Simulation summary

1. LaZnGaAl<sub>2</sub> in Imm2, orthorhombic: HSE computed bandgap 0.00 eV
2. Nowotny–Juza LiZnP: GGA-PBEsol computed bandgap 1.14 eV [observed: band gap 2.04 eV (direct)]
3. PbYAgS<sub>2</sub>Se in Cmcm, orthorhombic: HSE computed bandgap 1.89 eV
4. Pb<sub>3</sub>SnTe<sub>4</sub> in P4/mmm, tetragonal: GGA-PBEsol computed bandgap 0.24 eV
5. Mg<sub>4</sub>Pt<sub>3</sub>AuGa<sub>2</sub> in C2, monoclinic, under biaxial strain of +3% in the (001) plane, other dimensions fixed: HSE12s computed bandgap 0.00 eV
6. Ti<sub>6</sub>HfNb<sub>2</sub>In<sub>3</sub> in Cmmm, orthorhombic, ε<sub>biax</sub> = +2.4% in the (001) plane: DFT-LDA computed bandgap 0.00 eV
7. V<sub>3</sub>ZrS<sub>5</sub>Te<sub>3</sub> in P3m1, trigonal: HSE12s computed bandgap 0.00 eV
8. TaWSe3S in Pm, -0.75% biaxial strain in the (001) plane: HSE06+D3(BJ) computed bandgap 0.00 eV